First-principles data

Pt4Cu5 [I4/mmm] by EAM (force field) → C44 74.47 GPa, maximum phonon frequency at Γ (simulation cell) 235.2 1/cm, Voigt-Reuss-Hill Poisson ratio ν_VRH 0.380, polycrystalline longitudinal elastic wave velocity v_l 3.891 km/s, aggregate shear-wave velocity V_S 1.710 km/s, Debye temperature from elastic wave velocities 247.2 K
AuCoS2 [P63/mmc] by SevenNet-l3i5 (machine-learned potential) → C44 24.20 GPa, Voigt-Reuss-Hill Poisson ratio ν_VRH 0.338, polycrystalline longitudinal elastic wave velocity v_l 4.187 km/s, aggregate shear-wave velocity V_S 2.070 km/s, Debye temperature from elastic wave velocities 267.3 K
MgAcReO6 [P312] by SevenNet-0 (machine-learned potential) → C44 36.67 GPa, Voigt-Reuss-Hill Poisson ratio ν_VRH 0.350, polycrystalline longitudinal elastic wave velocity v_l 4.608 km/s, aggregate shear-wave velocity V_S 2.214 km/s, Debye temperature from elastic wave velocities 303.3 K
tetragonal Ca4YSe5 [I4/mmm, #139] by PET-MAD-S 1.6 (machine-learned potential) → C44 26.43 GPa, Voigt-Reuss-Hill Poisson ratio ν_VRH 0.231, polycrystalline longitudinal elastic wave velocity v_l 4.902 km/s, aggregate shear-wave velocity V_S 2.899 km/s, Debye temperature from elastic wave velocities 323.8 K